Compound  Symmetry  Case  Method  Remark  γ_surf [J m⁻²]
Sc₂AgGa₂(1 0 0)  P4/mbm  10.1 Å film  DFT-r2SCAN  -  1.59
Y₂GaTe(0 0 1)  Cmcm  8.2 Å film  DFT-HSE06  doubtful: it includes the strain energy of another functional's geometry  1.09
Sc₂CoSiGe(0 1 0)  C2/m  3.9 Å film  DFT-PBEsol  -  2.03
CdHfF6  Fm-3m  (001) surface, 12.6 Å film  DFT-r2SCAN  -  0.35
Ni₃CuAl₃(11-20)  R3m  4.0 Å film  DFT-PBEsol  -  1.70
WCo₂Pt(1 0 0)  I-4m2  7.3 Å film  DFT-HSE06  doubtful: it includes the strain energy of another functional's geometry  2.53
Ti₂NiAu(1 1 0)  P4mm  6.7 Å film  DFT-HSE06  doubtful: it includes the strain energy of another functional's geometry  1.69
Mg₂Y₃Sc(1 0 1)  P4/mmm  7.0 Å film  DFT-HSE06  doubtful: it includes the strain energy of another functional's geometry  1.02
V2Mo5  C2/m  (001) surface, 13.6 Å film  DFT-HSE06  doubtful: it includes the strain energy of another functional's geometry  3.57
Li3AlGa2O6  Cm  (010) surface, 4.6 Å film  r2SCAN+D3(BJ)  -  1.18
Ti3Cu4Si2  P-62m  (10-10) surface, 10.5 Å film  HISS  doubtful: it includes the strain energy of another functional's geometry  2.44
InAuNiSn  C2/m  (010) surface, 6.2 Å film  MACE-MPA-0 (machine-learned potential)  -  0.79
InGaAsSb  P4mm  (110) surface, 10.8 Å film  DFT-r2SCAN  -  0.19
full-Heusler TiNi₂Sn(1 1 0)  -  6.4 Å film  DFT-HSE06  doubtful: it includes the strain energy of another functional's geometry  1.77
MnFe₂Ni₃(1 0 0)  C2/m  7.4 Å film  PET-OMat-S (machine-learned potential)  -  2.42
strontium zincate(11-20)  R-3m  3.8 Å film  rigid-ion Morse (force field)  -  0.29
AgCu₄(1 0 1)  P4/nmm  10.7 Å film  EAM (force field)  -  1.30
Mg₂ScSn₃(0 1 0)  Cmmm  21.4 Å film  BEEF-vdW  -  0.50
Zr₄Ta₂C₅(1 1 0)  C2/m  9.3 Å film  MACE-MPA-0 (machine-learned potential)  -  2.52
Pb₂CdS₃(0 0 1)  Cmcm  8.7 Å film  HSE12  doubtful: it includes the strain energy of another functional's geometry  0.20
MgSc4PdCu2  R-3m  (11-20) surface, 11.7 Å film  PET-OMAD-S (machine-learned potential)  -  1.15
TaNi₂Ga(1 1 0)  Fm-3m  6.3 Å film  DFT-HSE06  doubtful: it includes the strain energy of another functional's geometry  2.21
gallium orthovanadate(1 1 0)  Cmcm  9.2 Å film  r2SCAN+rVV10  -  2.38
TiVAl2  I4/mmm  (100) surface, 5.8 Å film  DFT-PBEsol  -  1.97
TaPd₃(0 0 1)  P2₁/m  9.0 Å film  DFT-HSE06  doubtful: it includes the strain energy of another functional's geometry  1.95
YBiSe(1 0 0)  P4/nmm  4.2 Å film  AM05  doubtful: it includes the strain energy of another functional's geometry  0.29
In₄NP₂As(0 1 0)  Cm  10.1 Å film  DFT-r2SCAN  -  0.58
Y₃PdAg₂(11-20)  P-3m1  10.0 Å film  HSEsol  doubtful: it includes the strain energy of another functional's geometry  1.11
ScMnRuSi2  I-4m2  (100) surface, 7.7 Å film  DFT-HSE06  doubtful: it includes the strain energy of another functional's geometry  2.06
B₄PAsSb₂(11-20)  R3m  3.5 Å film  DFT-r2SCAN  -  0.88
RhTeS2  R-3m  (11-20) surface, 10.6 Å film  r2SCAN+SOC  -  0.74
LaFe2AlO6  Imm2  (100) surface, 8.4 Å film  HSE03  doubtful: it includes the strain energy of another functional's geometry  1.12